DFT results

Calculations on the surface reaction Ta(CH3OH)(NH)* → Ta(NH)* + CH3OH* on the N termination of ε-phase TaN(10-11) with harmonic transition-state theory on optB88-vdW//rev-vdW-DF2 (remark: the same calculation in rev-vdW-DF2 missed its lab check on barriers) yield a log10 of the forward rate constant in s⁻¹ (200 °C) of 1.3, a log10 of the forward rate constant in s⁻¹ (300 °C) of 3.4, a log10 of the forward rate constant in s⁻¹ (400 °C) of 4.9 and a log10 of the backward rate constant in s⁻¹ (300 °C, per site at unit coverages) of 2.1.

Calculations on the elementary step CH3OH* → CH3O* + H* over Ru(0001) in the presence of 1.3 adsorbed PhEt molecules per nm² (1.59 nm² cell, PhEt: ethylbenzene) with harmonic transition-state theory on r2SCAN+rVV10//rev-vdW-DF2 (remark: the same calculation in rev-vdW-DF2 missed its lab check on clean surfaces' barriers) yield a log10 of the forward rate constant in s⁻¹ (200 °C) of 8.4, a log10 of the forward rate constant in s⁻¹ (300 °C) of 9.2, a log10 of the forward rate constant in s⁻¹ (400 °C) of 9.7 and a log10 of the backward rate constant in s⁻¹ (300 °C, per site at unit coverages) of 2.8.